Calculated properties

Task: estimate the DFT-r2SCAN result for Ni3Ge2 [P-6m2, No. 187].
Answer: magnetic moment per atom 0.00 μB per atom

Q: What does r2SCAN+rVV10 give for CdAl2SiAs4 [I-42m]?
A: The magnetic moment per atom is 0.00 μB per atom.

Q: What does r2SCAN+U give for Ba2NiHfO6 [P-3m1, No. 164]?
A: The magnetic moment per atom is 0.00 μB per atom.

Q: What does r2SCAN+D4 give for TeSO5 [P-1, No. 2]?
A: The magnetic moment per atom is 0.00 μB per atom.

Q: What does DFT-r2SCAN give for HfGe4O10 [Pbcn]?
A: The magnetic moment per atom is 0.00 μB per atom.

Q: What does DFT-r2SCAN give for GeAs2O5 [P21, No. 4]?
A: The magnetic moment per atom is 0.00 μB per atom.

Task: estimate the r2SCAN+rVV10 result for Pb13Bi10Te15 [R3m].
Answer: magnetic moment per atom 0.00 μB per atom

Q: What does DFT-r2SCAN give for AgZnF4 [Pc, No. 7]?
A: The magnetic moment per atom is 0.00 μB per atom.

Task: estimate the r2SCAN+rVV10 result for RbZr2OTe2 [P-3m1, No. 164].
Answer: magnetic moment per atom 0.00 μB per atom

Q: What does r2SCAN+rVV10 give for KY2CuTeSe3 [Cmcm, No. 63]?
A: The magnetic moment per atom is 0.00 μB per atom.

Q: What does r2SCAN+rVV10 give for K2Sr4Ti5O14Cl2 [Fmm2]?
A: The magnetic moment per atom is 0.00 μB per atom.

Task: estimate the DFT-r2SCAN result for BeAl2GeN4 [I-42m, No. 121].
Answer: magnetic moment per atom 0.00 μB per atom

Task: estimate the DFT-r2SCAN result for LuCoAl [Pnma, No. 62].
Answer: magnetic moment per atom 0.00 μB per atom

Task: estimate the DFT-r2SCAN result for BaSr3Mn2Ti2O12 [P-4m2, No. 115].
Answer: magnetic moment per atom 0.00 μB per atom

Task: estimate the HSEsol result for Mg14Cd6Zn14SnSe35 [Cm, No. 8].
Answer: magnetic moment per atom 0.00 μB per atom

Task: estimate the DFT-r2SCAN result for Y2CoOs3Si4 [C222, No. 21].
Answer: magnetic moment per atom 0.00 μB per atom

Q: What does DFT-r2SCAN give for In3O4 [Fd-3m, No. 227]?
A: The magnetic moment per atom is 0.00 μB per atom.

Task: estimate the DFT-r2SCAN result for Tl3HgRu4O14 [R-3m, No. 166] (remark: the magnetic order is undecided).
Answer: magnetic moment per atom 0.20 μB per atom

Task: estimate the r2SCAN+rVV10 result for Pt7AuSb16 [P-1].
Answer: magnetic moment per atom 0.00 μB per atom

Q: What does DFT-r2SCAN give for CsSiAsTe [C2/c, No. 15]?
A: The magnetic moment per atom is 0.00 μB per atom.

Task: estimate the r2SCAN+U+rVV10 result for Cu2O [Cmme, No. 67].
Answer: magnetic moment per atom 0.00 μB per atom

Task: estimate the DFT-r2SCAN result for Hf3O5F2 [P-1, No. 2].
Answer: magnetic moment per atom 0.00 μB per atom

Task: estimate the DFT-r2SCAN result for CsCa3O [P4mm, No. 99].
Answer: magnetic moment per atom 0.00 μB per atom

Q: What does r2SCAN+rVV10 give for Ba4LaSbSe4 [I4/m, No. 87]?
A: The magnetic moment per atom is 0.00 μB per atom.

Q: What does r2SCAN+rVV10 give for RaTa18Mo16As4 [P4/mmm]?
A: The magnetic moment per atom is 0.00 μB per atom.

Q: What does r2SCAN+U give for CuGe7V8O32 [Cm, No. 8]?
A: The magnetic moment per atom is 0.00 μB per atom.

Q: What does DFT-r2SCAN give for AlP [Pbam, No. 55]?
A: The magnetic moment per atom is 0.00 μB per atom.

Task: estimate the DFT-r2SCAN result for BiGaWO6 [P31c, No. 159].
Answer: magnetic moment per atom 0.00 μB per atom

Q: What does DFT-r2SCAN give for MnO [I-4m2, No. 119]?
A: The magnetic moment per atom is 0.00 μB per atom.

Q: What does r2SCAN+rVV10 give for Mg2CdZn2Te5 [I-4m2, No. 119]?
A: The magnetic moment per atom is 0.00 μB per atom.

Task: estimate the DFT-r2SCAN result for Sr7Ta2O12 [R32].
Answer: magnetic moment per atom 0.00 μB per atom

Q: What does DFT-r2SCAN give for Li4HfTiO6 [C2/c, No. 15]?
A: The magnetic moment per atom is 0.00 μB per atom.